amorphous mixed oxide of indium, gallium and zinc in the atomic proportions 1:4:1, O atom (bonded to 3 Ga; 2.73 Å from the defect) at an O vacancy (charge 0; the missing O was bonded to 3 Ga; nearest metals Ga at 1.4 Å, Ga at 1.7 Å, Ga at 2.0 Å, Ga at 3.3 Å and Ga at 3.7 Å)
functional: DFT-r2SCAN
remark: not checked against measurements; a learned potential made the glass; includes a lasting rearrangement of the glass; with the core hole its sign may differ
ΔE_B(O 1s, initial state) with respect to the pristine-film O average: 0.49 eV
initial-state ΔBE(O 1s) vs. the same atom without the defect: 0.89 eV

amorphous In-Zn-O with In:Zn = 5:1, O atom (bonded to 4 In; 3.65 Å from the defect) at interstitial H (charge +1; as a hydroxyl; nearest metals Zn at 2.5 Å, In at 2.6 Å, In at 2.6 Å, In at 3.0 Å and Zn at 3.2 Å)
functional: DFT-r2SCAN
remark: not checked against measurements; a learned potential made the glass; without the cell's charged background, about 0.2 eV higher per unit of positive charge; with the core hole its sign may differ
ΔE_B(O 1s, initial state) with respect to the pristine-film O average: 0.16 eV
initial-state ΔBE(O 1s) vs. the same atom without the defect: 0.06 eV

amorphous In-Ga oxide (In:Ga = 2:1), O atom (bonded to 2 In and 1 Ga; to 3 In and 1 Ga without the defect; 2.80 Å from the defect) at an O vacancy (charge +2; the missing O was bonded to 1 In and 2 Ga; nearest metals Ga at 2.6 Å, In at 2.7 Å, In at 2.9 Å, Ga at 2.9 Å and Ga at 3.5 Å)
functional: DFT-r2SCAN
remark: not checked against measurements; a learned potential made the glass; includes a lasting rearrangement of the glass; without the cell's charged background, about 0.2 eV higher per unit of positive charge; with the core hole its sign may differ
ΔE_B(O 1s, initial state) with respect to the pristine-film O average: 0.14 eV
initial-state ΔBE(O 1s) vs. the same atom without the defect: -0.46 eV

amorphous In-Ga-Zn oxide (In:Ga:Zn = 3:2:1), O atom (of a hydroxyl; neighbours Ga at 1.86 Å (which has 5 O), Ga at 2.02 Å (5 O); H at 1.054 Å; 1.05 Å from the defect) at an O vacancy with two H 2.1 and 4.1 Å away (charge +2; as one H on metal and a hydroxyl; the missing O was bonded to 1 In and 2 Ga; the metals nearest to the vacant site are Ga at 2.4 Å, In at 2.5 Å, Ga at 2.6 Å, In at 3.2 Å and In at 3.3 Å)
functional: DFT-r2SCAN
remark: not checked against measurements; a learned potential made the glass; without the cell's charged background, about 0.2 eV higher per unit of positive charge; with the core hole its sign may differ
ΔE_B(O 1s, initial state) with respect to the pristine-film O average: 0.55 eV
initial-state ΔBE(O 1s) vs. the same atom without the defect: 0.30 eV

amorphous Ga-Zn oxide (Ga:Zn = 1:5), O atom (bonded to 1 Ga and 2 Zn; to 1 Ga and 3 Zn without the defect; 3.26 Å from the defect) at an O vacancy holding two H (charge 0; as two H on metals; the missing O was bonded to 2 Ga and 1 Zn; nearest metals Ga at 1.8 Å, Zn at 2.0 Å, Ga at 2.8 Å, Zn at 3.2 Å and Zn at 3.3 Å)
functional: DFT-r2SCAN
remark: not checked against measurements; a learned potential made the glass; includes a lasting rearrangement of the glass; with the core hole its sign may differ
ΔE_B(O 1s, initial state) with respect to the pristine-film O average: -0.29 eV
initial-state ΔBE(O 1s) vs. the same atom without the defect: 0.16 eV

amorphous InGaZnO4 of low density (5.24 g/cm³), O atom (neighbours Ga at 1.85 Å (which has 4 O), In at 2.06 Å (4 O), In at 2.10 Å (4 O); 2.82 Å from the defect) at an O vacancy with one H 3.7 Å away (charge -1; as H on metal; the missing O was bonded to 1 In and 2 Zn; the metals nearest to the vacant site are In at 1.7 Å, Zn at 1.8 Å, Zn at 1.9 Å, Zn at 2.5 Å and Zn at 3.2 Å)
functional: DFT-r2SCAN
remark: not checked against measurements; a learned potential made the glass; metals trap two of the electrons, and in HSE06 such forms are almost never as stable as charge +1; without the cell's charged background, about 0.2 eV higher per unit of positive charge; with the core hole its sign may differ
ΔE_B(O 1s, initial state) with respect to the pristine-film O average: 0.18 eV
initial-state ΔBE(O 1s) vs. the same atom without the defect: 0.32 eV

amorphous Ga-Zn oxide (Ga:Zn = 5:1), O atom (bonded to 3 Ga; to 2 Ga and 1 Zn without the defect; 2.29 Å from the defect) at an O vacancy holding two H (charge +2; as one H on metal and a hydroxyl; the missing O was bonded to 3 Ga; nearest metals Ga at 1.9 Å, Ga at 2.0 Å, Ga at 2.1 Å, Zn at 3.0 Å and Ga at 3.1 Å)
functional: DFT-r2SCAN
remark: not checked against measurements; a learned potential made the glass; without the cell's charged background, about 0.2 eV higher per unit of positive charge; with the core hole its sign may differ
ΔE_B(O 1s, initial state) with respect to the pristine-film O average: 0.67 eV
initial-state ΔBE(O 1s) vs. the same atom without the defect: 0.94 eV

amorphous Ga-Zn-O with Ga:Zn = 1:1, O atom (bonded to 1 Ga and 3 Zn; 3.26 Å from the defect) at interstitial H (charge +1; as a hydroxyl; nearest metals Ga at 2.4 Å, Zn at 2.4 Å, Ga at 3.0 Å, Zn at 3.1 Å and Zn at 3.5 Å)
functional: DFT-r2SCAN
remark: not checked against measurements; a learned potential made the glass; without the cell's charged background, about 0.2 eV higher per unit of positive charge; with the core hole its sign may differ
ΔE_B(O 1s, initial state) with respect to the pristine-film O average: 0.25 eV
initial-state ΔBE(O 1s) vs. the same atom without the defect: -0.02 eV

Ga2O3 (amorphous), O atom (bonded to 3 Ga; 2.86 Å from the defect) at an O vacancy (charge 0; the missing O was bonded to 3 Ga; nearest metals Ga at 1.7 Å, Ga at 1.7 Å, Ga at 2.1 Å, Ga at 3.1 Å and Ga at 3.2 Å)
functional: DFT-r2SCAN
remark: not checked against measurements; a learned potential made the glass; with the core hole its sign may differ
ΔE_B(O 1s, initial state) with respect to the pristine-film O average: 0.16 eV
initial-state ΔBE(O 1s) vs. the same atom without the defect: 0.27 eV

amorphous Ga-Zn-O with Ga:Zn = 1:2, O atom (neighbours Ga at 1.88 Å (which has 4 O), Ga at 1.88 Å (4 O), Zn at 1.95 Å (4 O)), quenched sample no. 5, free of defects
functional: DFT-r2SCAN
remark: not checked against measurements; a learned potential made the glass
ΔE_B(O 1s, initial state) with respect to the pristine-film O average: 0.11 eV

amorphous In-Ga-Zn oxide (In:Ga:Zn = 2:1:1), O atom (bonded to 3 In and 1 Ga; 3.79 Å from the defect) at interstitial H (charge +1; as a hydroxyl; nearest metals In at 2.5 Å, In at 2.5 Å, Ga at 2.5 Å, Ga at 2.5 Å and In at 2.9 Å)
functional: DFT-r2SCAN
remark: not checked against measurements; a learned potential made the glass; without the cell's charged background, about 0.2 eV higher per unit of positive charge; with the core hole its sign may differ
ΔE_B(O 1s, initial state) with respect to the pristine-film O average: 0.16 eV
initial-state ΔBE(O 1s) vs. the same atom without the defect: 0.09 eV

amorphous In-Ga oxide (In:Ga = 1:2), O atom (bonded to 1 In and 2 Ga; 2.58 Å from the defect) at interstitial H (charge -1; as H on metal; nearest metals In at 1.8 Å, In at 1.9 Å, Ga at 2.6 Å, Ga at 3.0 Å and Ga at 3.1 Å)
functional: DFT-r2SCAN
remark: not checked against measurements; a learned potential made the glass; usually not the lowest form at this charge; includes a lasting rearrangement of the glass; without the cell's charged background, about 0.2 eV higher per unit of positive charge; with the core hole its sign may differ
ΔE_B(O 1s, initial state) with respect to the pristine-film O average: -0.29 eV
initial-state ΔBE(O 1s) vs. the same atom without the defect: -0.35 eV

amorphous Ga-Zn-O with Ga:Zn = 2:1, O atom (bonded to 3 Ga; 3.28 Å from the defect) at an O vacancy (charge +2; the missing O was bonded to 2 Ga and 1 Zn; nearest metals Zn at 2.2 Å, Ga at 2.9 Å, Ga at 3.4 Å, Ga at 3.4 Å and Zn at 3.4 Å)
functional: DFT-r2SCAN
remark: not checked against measurements; a learned potential made the glass; includes a lasting rearrangement of the glass; without the cell's charged background, about 0.2 eV higher per unit of positive charge; with the core hole its sign may differ
ΔE_B(O 1s, initial state) with respect to the pristine-film O average: 0.79 eV
initial-state ΔBE(O 1s) vs. the same atom without the defect: -0.03 eV

amorphous mixed oxide of indium, gallium and zinc in the atomic proportions 2:1:2, O atom (bonded to 3 In and 1 Zn; 2.88 Å from the defect) at an O vacancy holding one H (charge -1; as H on metal; the missing O was bonded to 3 In and 1 Ga; nearest metals Ga at 1.8 Å, In at 2.2 Å, In at 2.4 Å, In at 2.5 Å and Ga at 3.4 Å)
functional: DFT-r2SCAN
remark: not checked against measurements; a learned potential made the glass; it may ionize in a larger cell; metals trap two of the electrons, and in HSE06 such forms are almost never as stable as charge +1; without the cell's charged background, about 0.2 eV higher per unit of positive charge; with the core hole its sign may differ
ΔE_B(O 1s, initial state) with respect to the pristine-film O average: -0.11 eV
initial-state ΔBE(O 1s) vs. the same atom without the defect: -0.23 eV

amorphous mixed oxide of indium, gallium and zinc in the atomic proportions 1:1:2, O atom (bonded to 1 In, 1 Ga and 1 Zn; to 1 In, 1 Ga and 2 Zn without the defect; 3.36 Å from the defect) at interstitial H (charge -1; as H on metal; nearest metals Zn at 1.6 Å, Ga at 1.8 Å, Zn at 2.9 Å, Ga at 3.0 Å and Ga at 3.3 Å)
functional: DFT-r2SCAN
remark: not checked against measurements; a learned potential made the glass; usually not the lowest form at this charge; includes a lasting rearrangement of the glass; without the cell's charged background, about 0.2 eV higher per unit of positive charge; with the core hole its sign may differ
ΔE_B(O 1s, initial state) with respect to the pristine-film O average: -0.31 eV
initial-state ΔBE(O 1s) vs. the same atom without the defect: -0.11 eV

In2O3 (amorphous), O atom (bonded to 4 In; 2.75 Å from the defect) at interstitial H (charge -1; as H on metal; nearest metals In at 1.9 Å, In at 2.1 Å, In at 2.9 Å, In at 3.3 Å and In at 3.4 Å)
functional: DFT-r2SCAN
remark: not checked against measurements; a learned potential made the glass; usually not the lowest form at this charge; without the cell's charged background, about 0.2 eV higher per unit of positive charge; with the core hole its sign may differ
ΔE_B(O 1s, initial state) with respect to the pristine-film O average: 0.70 eV
initial-state ΔBE(O 1s) vs. the same atom without the defect: 0.15 eV

amorphous In-Ga oxide (In:Ga = 1:5), O atom (bonded to 3 Ga; 2.57 Å from the defect) at an O vacancy holding two H (charge 0; as two H on metals; the missing O was bonded to 3 Ga; nearest metals Ga at 2.0 Å, Ga at 2.1 Å, Ga at 2.5 Å, Ga at 3.4 Å and In at 3.5 Å)
functional: DFT-r2SCAN
remark: not checked against measurements; a learned potential made the glass; with the core hole its sign may differ
ΔE_B(O 1s, initial state) with respect to the pristine-film O average: 0.39 eV
initial-state ΔBE(O 1s) vs. the same atom without the defect: -0.39 eV

amorphous In-Ga-Zn oxide (In:Ga:Zn = 4:1:1), O atom (bonded to 2 In and 1 Zn; 3.10 Å from the defect) at an O vacancy (charge 0; the missing O was bonded to 3 In and 1 Zn; nearest metals In at 1.9 Å, In at 2.2 Å, Zn at 2.5 Å, In at 2.6 Å and Ga at 3.2 Å)
functional: DFT-r2SCAN
remark: not checked against measurements; a learned potential made the glass; with the core hole its sign may differ
ΔE_B(O 1s, initial state) with respect to the pristine-film O average: -0.60 eV
initial-state ΔBE(O 1s) vs. the same atom without the defect: 0.17 eV

amorphous In-Zn-O with In:Zn = 2:1, O atom (bonded to 3 In; 3.00 Å from the defect) (the higher in shift of 2 such) at an O vacancy (charge +2; the missing O was bonded to 3 In and 1 Zn; nearest metals Zn at 2.0 Å, In at 2.4 Å, In at 2.5 Å, In at 2.6 Å and In at 3.3 Å)
functional: DFT-r2SCAN
remark: not checked against measurements; a learned potential made the glass; without the cell's charged background, about 0.2 eV higher per unit of positive charge; with the core hole its sign may differ
ΔE_B(O 1s, initial state) with respect to the pristine-film O average: 0.17 eV
initial-state ΔBE(O 1s) vs. the same atom without the defect: 0.38 eV

amorphous In-Ga-Zn oxide (In:Ga:Zn = 3:1:1), O atom (bonded to 2 In and 1 Zn; 2.71 Å from the defect) at an O vacancy holding one H (charge -1; as H on metal; the missing O was bonded to 2 In and 2 Zn; nearest metals Zn at 1.9 Å, In at 2.2 Å, In at 2.3 Å, Zn at 2.3 Å and Zn at 3.0 Å)
functional: DFT-r2SCAN
remark: not checked against measurements; a learned potential made the glass; it may ionize in a larger cell; metals trap two of the electrons, and in HSE06 such forms are almost never as stable as charge +1; without the cell's charged background, about 0.2 eV higher per unit of positive charge; with the core hole its sign may differ
ΔE_B(O 1s, initial state) with respect to the pristine-film O average: -0.45 eV
initial-state ΔBE(O 1s) vs. the same atom without the defect: 0.09 eV

amorphous In-Ga-Zn oxide (In:Ga:Zn = 2:1:3), O atom (bonded to 1 In and 3 Zn; 2.61 Å from the defect) at interstitial H (charge -1; as H on metal; nearest metals In at 1.8 Å, Zn at 2.4 Å, Zn at 2.5 Å, In at 2.8 Å and Zn at 3.0 Å)
functional: DFT-r2SCAN
remark: not checked against measurements; a learned potential made the glass; usually not the lowest form at this charge; without the cell's charged background, about 0.2 eV higher per unit of positive charge; with the core hole its sign may differ
ΔE_B(O 1s, initial state) with respect to the pristine-film O average: 0.00 eV
initial-state ΔBE(O 1s) vs. the same atom without the defect: -0.35 eV

amorphous In-Ga-O with In:Ga = 3:1, O atom (bonded to 4 In; 2.93 Å from the defect) at interstitial H (charge -1; as H on metal; nearest metals In at 1.8 Å, In at 1.9 Å, In at 3.0 Å, In at 3.1 Å and In at 3.1 Å)
functional: DFT-r2SCAN
remark: not checked against measurements; a learned potential made the glass; usually not the lowest form at this charge; without the cell's charged background, about 0.2 eV higher per unit of positive charge; with the core hole its sign may differ
ΔE_B(O 1s, initial state) with respect to the pristine-film O average: -0.35 eV
initial-state ΔBE(O 1s) vs. the same atom without the defect: -0.17 eV

amorphous mixed oxide of indium, gallium and zinc in the atomic proportions 10:1:1, O atom (bonded to 3 In; 2.68 Å from the defect) at an O vacancy holding one H (charge -1; as H on metal; the missing O was bonded to 3 In and 1 Zn; nearest metals In at 2.1 Å, In at 2.1 Å, Zn at 2.2 Å, In at 2.6 Å and Zn at 3.7 Å)
functional: DFT-r2SCAN
remark: not checked against measurements; a learned potential made the glass; it may ionize in a larger cell; metals trap two of the electrons, and in HSE06 such forms are almost never as stable as charge +1; without the cell's charged background, about 0.2 eV higher per unit of positive charge; with the core hole its sign may differ
ΔE_B(O 1s, initial state) with respect to the pristine-film O average: -0.23 eV
initial-state ΔBE(O 1s) vs. the same atom without the defect: 0.04 eV